Simulation summary

Formula  Case  Theory  Remark  Electric displacement field (D) at the film midplane [μC cm⁻²]
short-circuited TiC(111)/Ga<sub>0.67</sub>Sc<sub>0.33</sub>N(0001)/TiC(111) capacitor with a wurtzite film and Ti-terminated electrodes  8 cation planes thick, ordered alloy with zigzag chains of the rarer cation, rock-salt TiC strained to fit the film, single domain  r2SCAN+rVV10  not checked against measurements; the electrode is strained by up to 6.3%; an interface reacted; rough, as the potential in the film isn't linear  112.6
ferroelectric orthorhombic (Pca2_1) HfO<sub>2</sub> (001) film sandwiched between short-circuited NiO<sub>2</sub>-terminated LaNiO<sub>3</sub>(001) electrodes  8 cation planes thick, cubic perovskite LaNiO3 strained to fit the film, abrupt single-domain model, polarization counted from cubic fluorite  r2SCAN+rVV10  not checked against measurements; the electrode is strained by up to 6.6%; an electrode reconstructed; sensitive to spin; a band edge is near the Fermi level in r2SCAN+rVV10, so carriers may spill into the film  52.7
a shorted capacitor of wurtzite Ga0.67Sc0.33N (0001) between V-ended VN(111) electrodes  8 cation planes thick, ordered alloy with zigzag chains of the rarer cation, rock-salt VN strained to fit the film, single domain  r2SCAN+rVV10  not checked against measurements; an interface reacted; rough, as the potential in the film isn't linear  117.3
a shorted capacitor of tetragonal (P4mm) KNbO3 (001) between Ir-ended IrAl(001) electrodes  16 cation planes thick, ending in NbO2 below and KO above, CsCl-type IrAl strained to fit the film, abrupt single-domain model, polarized toward the top interface, reached by spontaneous reversal from the opposite polarity  r2SCAN+rVV10  not checked against measurements; the electrode is strained by up to 6.1%; sensitive to the k-mesh; carriers spilled into the film in r2SCAN+rVV10, so barriers and fields reflect a pinned band edge, not the interface  32.8